DFT results

| compound | space group | case | functional | remark | result |
|---|---|---|---|---|---|
| Zr4HfCrN6 | C2/m, #12 | - | DFT-r2SCAN | - | total magnetic moment per atom 0.1 μB per atom |
| CaTiPb2O6 | F-43m, #216 | constrained to the SrTiPb2O6 lattice | DFT-HSE06 | - | mean nearest-neighbour distance 2.146 angstrom; average distance from the Ca site to its 12 nearest neighbors 2.872 angstrom |
| Sc5MnPd4 | P4/mmm, #123 | - | DFT-r2SCAN | - | heat of formation -0.7 eV atom⁻¹ |
| CuAl4Sb4Te | Cm, #8 | - | vdW-DF2 | doubtful: it includes the strain energy of another functional's geometry | heat of formation -0.2 eV atom⁻¹ |